Calculated properties

| Compound | Symmetry | Case | Method | Remark | Result |
|---|---|---|---|---|---|
| GeSi3 | P-4m2 | Ag interstitial (Ag_i), ordered alloy | hybrid DFT (HSE06) | a lower state may be missing; this method missed its lab check | highest stable charge state 1 e; lowest value of q among the stable charge states 0.00 e |
| B19 MoIr | Pmma | structure optimized with r2SCAN, axes chosen so that c > a > b | hybrid DFT (HSE06) | - | ballistic conductance per unit area across the (111) plane 1.12 ×10¹⁵ S/m² |